{"compound": "AlMe2Cl adsorbed on bare Si(111), with adatoms and rest atoms (2×2)", "system": "coverage 0.65 per nm², reacted: split into AlCH3Cl (on Si) and CH3 (on Si), 1 Al-C bond opened", "method": "ωB97M-V//r2SCAN+rVV10", "remark": "the same calculation in r2SCAN+rVV10 missed its lab check; counts from the monomer, though the vapour can be largely dimers; other products may be lower", "adsorption energy with surface reaction, referenced to the gas-phase molecule (exothermic negative) [eV]": -2.90}
{"compound": "atomic F adsorbed on amorphous SiO2 with 4.1 Si-CH3 per nm²", "system": "coverage 0.69 per nm², reacted: on 1 Si, CH3 came loose from the slab, and in the surface 1 Si-C bond opened", "method": "rev-vdW-DF2//r2SCAN+rVV10", "remark": "not checked against measurements; one small patch, and a learned potential made the glass; other products may be lower", "adsorption energy with surface reaction, referenced to the gas-phase molecule (exothermic negative) [eV]": -3.23}